compound  space group  case  theory  remark  result
SrPtCuAl5  No. 44  neutral interstitial aluminum, 32-atom cell  HISS  -  electronic DOS in a window of about ±0.4 eV centered on the Fermi energy 0.241 states/eV per atom
Ta2MoAlN2  No. 129  gallium atom occupying an aluminum lattice site, 1 in 8  r2SCAN+rVV10  -  electronic DOS in a window of about ±0.4 eV centered on the Fermi energy 0.290 states/eV per atom
WPt2  Immm  -  SCAN+rVV10  -  electronic DOS in a window of about ±0.4 eV centered on the Fermi energy 0.481 states/eV per atom
In2TeSe  R-3m  P substituting for Se, 1 in 7  hybrid DFT (HSE06)  -  electronic DOS in a window of about ±0.4 eV centered on the Fermi energy 0.380 states/eV per atom
LuAuAl  No. 157  hafnium atom occupying a lutetium lattice site, 1 in 9  r2SCAN+rVV10+SOC  -  electronic DOS in a window of about ±0.4 eV centered on the Fermi energy 0.420 states/eV per atom
NaUO4  No. 166  neutral oxygen vacancy defect (4-fold site), 24-atom cell  LDA+U  doubtful  electronic DOS in a window of about ±0.4 eV centered on the Fermi energy 0.479 states/eV per atom; spin polarization near EF -35.38 %
Sc6Pd5In  C2/m  neutral Pd vacancy (site 1 of 3), 24-atom cell  DFT (PBEsol)  -  electronic DOS in a window of about ±0.4 eV centered on the Fermi energy 0.758 states/eV per atom
SrNbIr2Al  No. 119  neutral aluminum-on-niobium antisite, 25-atom cell  BLYP  -  electronic DOS in a window of about ±0.4 eV centered on the Fermi energy 0.676 states/eV per atom
V2Al2B  No. 38  -  TM  -  electronic DOS in a window of about ±0.4 eV centered on the Fermi energy 0.610 states/eV per atom
FeIr3  No. 221  -  DFT (LDA)  -  electronic DOS in a window of about ±0.4 eV centered on the Fermi energy 1.162 states/eV per atom; spin polarization near EF 0.64 %
ScZr5N6  C2/m  Sn substituting for Zr (site 3 of 3), 1 in 15  DFT (PBEsol)  -  electronic DOS in a window of about ±0.4 eV centered on the Fermi energy 0.297 states/eV per atom
Pd7Cu  No. 225  iron atom occupying a copper lattice site, 1 in 4  HSE03  doubtful  electronic DOS in a window of about ±0.4 eV centered on the Fermi energy 0.613 states/eV per atom; net spin magnetisation per cell 15.33 Bohr magnetons
In4Sb3Se  No. 121  neutral indium-on-selenium antisite, 32-atom cell  r2SCAN+D3(BJ)  -  electronic DOS in a window of about ±0.4 eV centered on the Fermi energy 0.158 states/eV per atom
PbCd4SeTe4  No. 69  -  r2SCAN-L  -  electronic DOS in a window of about ±0.4 eV centered on the Fermi energy 0.314 states/eV per atom
ScPd2Cu  P4/mmm  Co substituting for Cu, 1 in 8  DFT (r2SCAN)  doubtful  electronic DOS in a window of about ±0.4 eV centered on the Fermi energy 0.170 states/eV per atom
Na3Pt10Si5  R32  Ag substituting for Pt (site 1 of 3), 1 in 20  DFT (PBEsol)  -  electronic DOS in a window of about ±0.4 eV centered on the Fermi energy 0.307 states/eV per atom